DFT results

Heusler Ru$_2$NbAl
functional: r²SCAN
calculated band-gap energy: 0.00 eV

L12 LuAl3 in Pm-3m
functional: r²SCAN
calculated band-gap energy: 0.00 eV
measured: band gap 0 eV (a metal, no gap)

Tl2HgGeTe4 in I-42m
functional: r²SCAN+rVV10
calculated band-gap energy: 0.15 eV

Tl$_2$HgSiSe$_4$ in I-42m, #121
functional: HSE
calculated band-gap energy: 1.32 eV

NaCl-type ThSb
functional: r²SCAN+rVV10
calculated band-gap energy: 0.00 eV

trigonal Rb$_2$GeF$_6$
functional: HSE
calculated band-gap energy: 8.81 eV

Cr3Si in Pm-3n
functional: GGA-PBEsol
calculated band-gap energy: 0.00 eV
measured: band gap 0 eV (A15, metallic, no gap)

MgHg$_3$Te$_4$ in P-43m, #215
functional: r²SCAN+rVV10
calculated band-gap energy: 0.37 eV